Calculated properties

With transition-state theory on ωB97M-V//r2SCAN+rVV10, we obtain for the reaction Ru(tmm)(CO)3 → Ru(tmm)(CO)2* + CO (Ru(tmm)(CO)3 = tricarbonyl(trimethylenemethane)ruthenium) at a full inhibitor layer of (dimethylamino)trimethylsilane (bound by SiMe3(NMe2) + H* → SiC3H9* + C2H7N; 3.0 per nm²), less one molecule per cell, on hydroxylated monoclinic ZrO2(-111), with 4.5 bridging OH per nm² (1.33 nm² cell, gas at 10 Pa) (remark: not checked against measurements; an unconfirmed saddle; with estimated vibrations) a Arrhenius activation energy of the reaction from the adsorbed state (250 °C) of 1.76 eV, a log10 of the rate constant of the reaction from the adsorbed state in s⁻¹ (250 °C) of -4.2, a log10 of the reverse rate constant in s⁻¹ (250 °C) of 9.8 and a log10 of the reaction probability per collision (250 °C) of -13.5.

Calculations on an isolated neutral Ru–Cd atom pair (spin-polarized (unrestricted), lowest state found) with scalar-relativistic r2SCAN yield an expectation value of S² (2.4 Å apart) of 6.05 and an expectation value of S² (2.6 Å apart) of 6.05.

With r2SCAN+rVV10, we obtain for the etch step (*N)2SiF2 + HF(g) + H2O(g) → (*N)SiF3 + *NH + H2O(g) (HF breaking the Si-N back bond, with H2O as the proton's relay; once the site has reacted with 1 HF) on a-Si3N4 with 4.3 NH2/nm² and 4.3 NH/nm² (Si site, starting coordination 2 F (1.59, 1.61 Å) + 2 N (1.73, 1.75 Å), rupture of the 1.73 Å bond, lateral cell area 1.16 nm²) (remark: not checked against measurements; its edge-sharing tetrahedra may be unusually reactive; one patch of a glass that a learned potential made; one site of one small amorphous model; the surface is metastable, as it has a lower form) a reaction energy (from the separated reactants to the separated products) of -0.26 eV and a reaction energy (from the separated reactants to the adsorbed products, before desorption) of -0.83 eV.

Calculations on intermediate IM2 in the Ti-O bond-breaking reaction of H2PO4⁻(aq) with the TiO2 model cluster Ti(OH)3-OTi(OH)3 (3 further explicit waters, etchant at 1 mol/L, a path on which the metal first binds the new group; at this point: with the bond whole and a new group other than water on the metal) with B3LYP-D4/C-PCM yield a Ti-O distance (bond to the leaving group) of 1.842 Å.

With transition-state theory on rev-vdW-DF2//r2SCAN+rVV10, we obtain for the reaction H* + H* → H2(g) (recombinative desorption) at the two atoms of one dimer (Ge-H and Ge-H) on biaxially strained H-covered Ge(001)-(2×1), ε = +1.5% (lateral cell area of 2.64 nm²) (remark: r2SCAN+rVV10 missed its lab check on barriers) a log10 of the rate constant of crossing the barrier in s⁻¹ (300 °C) of -1.2, a log10 of the rate constant of crossing the barrier in s⁻¹ (400 °C) of 1.0 and a log10 of the rate constant of crossing the barrier in s⁻¹ (500 °C) of 2.7.

With HSE06-D3(BJ)//r2SCAN+rVV10 with a ωB97M-V cluster correction, we obtain for the etch step (*O)3TiF + HCl(g) → (*O)2TiClF···*OH (HCl adding across the Ti-O back bond; Ti in place of the reacting Si atom) on α-cristobalite SiO2(101) with 4.9 single silanols per nm² (1.63 nm² cell) (remark: not checked against measurements) an adsorption energy before reaction (negative if bound) of -0.48 eV and a reaction energy (from the separated reactants to the product) of -0.32 eV.

Calculations on H interstitial (H_i) near the interface, nitrided SiO2 on 4H-SiC polar faces (4.9 Å into the 4H-SiC from interface 1, the Si face, (0001), of 4H-SiC against nitrided SiO2, bonded to 1 C + 1 Si at charge +1, bonded to 2 Si at charge -1) with TASK (remark: one site in one model; a metastable level in HSE06; its depth differs with its charge; the same calculation in HSE06 missed its lab check) yield a transition level above valence band of 4H-SiC (0/-1) of 0.70 eV.

With PBE0-D3(BJ) on r2SCAN+rVV10 geometries, we obtain for the reaction Si-CH3 + H2 → Si-H + CH4 of one molecule with one Si-CH3 bond in porous carbon-doped oxide (SiCOH) with a methyl-to-silicon ratio of 2:3 (Si27C18O45H54 supercell) (scission of a representative 1.84 Å bond, with 3 O and 1 C around the attacked silicon and 3 H and 1 Si around the leaving carbon, whose other bonds lie 111°, 111° and 112° from it) (remark: the glass is a bond-switching model) a calculated gap of the cell at Γ (before the molecule comes) of 7.70 eV, a calculated gap of the cell at Γ (with the molecule beside it, before it reacts) of 7.75 eV, a calculated gap of the cell at Γ (at the transition state) of 6.22 eV and a calculated gap of the cell at Γ (in the product) of 7.73 eV.

Calculations on the reaction SiHCl3(g) → SiCl3* + H* (dissociative adsorption) at the two atoms of one dimer (bare Ge and bare Ge) on otherwise H-covered Si(001) with a (2×1) reconstruction (lateral cell area of 2.36 nm²) with transition-state theory on ωB97M-V//r2SCAN+rVV10 (remark: r2SCAN+rVV10 missed its lab check on barriers) yield a log10 of the rate constant of crossing the barrier in s⁻¹ (from the adsorbed state, 800 °C) of 8.8 and a log10 of the rate constant of crossing the barrier in s⁻¹ (from the adsorbed state, 1000 °C) of 9.3.

Calculations on CO(ads) → C(ads) + O(ads) on IrAl(110) with Al/Ir termination with optB88-vdW//rev-vdW-DF2 (remark: the same calculation in rev-vdW-DF2 missed its lab check) yield an activation barrier from the adsorbed reactant of 2.82 eV and an energy of the transition state relative to the gas-phase reactant of 0.71 eV.

With CCSD(T)//PBE0-D3(BJ), we obtain for the gas-phase reaction Mg(OiPr)2 → MgH(OiPr) + Me2CO (remark: not checked against measurements) a reaction enthalpy at 298 K of 163.3 kJ/mol.

Calculations on the gas-phase reaction Al(CH3)ClF → AlF + CH3Cl with rev-vdW-DF2//PBE0-D3(BJ) (remark: not checked against measurements) yield a reaction enthalpy at 298 K of 260.5 kJ/mol.

With LDA on r2SCAN+rVV10 geometries, we obtain for a shorted thin-film capacitor of wurtzite-structured Al0.67Sc0.33N(0001) with Ti-terminated TiN(111) as top and bottom electrodes (film thickness 16 cation planes, less abundant cation ordered in zigzag chains, rock-salt-structured TiN strained in-plane to match the film, atomically sharp interfaces, single-domain state) (remark: not checked against measurements; the electrode is strained by up to 5.6%) an out-of-plane electric field in the film (negative if it opposes the polarization) of 2.5 MV/cm.

With r2SCAN meta-GGA, we obtain for a Ga atom (bonded to 4 O; 2.70 Å from the defect) at interstitial H (charge +1; as a hydroxyl; nearest metals Ga at 2.5 Å, Ga at 2.5 Å, Ga at 2.7 Å, Ga at 2.8 Å and Ga at 3.1 Å) in amorphous In-Ga oxide (In:Ga = 1:5) (remark: not checked against measurements; a learned potential made the glass; without the cell's charged background, about 0.2 eV higher per unit of positive charge; with the core hole its sign may differ) an initial-state Ga 1s binding-energy shift (relative to its element's mean in the defect-free film) of 0.29 eV and an initial-state Ga 1s binding-energy shift (relative to the same atom without the defect) of 0.19 eV.

Calculations on the gas-phase DEA channel GaCl2(NC4H8) + e⁻ → GaCl2⁻ + NC4H8 (ligand: pyrrolidino) with ωB97M-V//ωB97X-D3(BJ) (remark: not checked against measurements) yield a thermochemical threshold energy at 0 K of -0.04 eV.

With r2SCAN meta-GGA, we obtain for the Si-C pair (Si on Cu's site and interstitial C) in Cu [Fm-3m] (108-site supercell, 1.84 Å apart, sharing no host neighbours, C beside 5 Cu) a shortest C-Cu distance of 1.95 Å.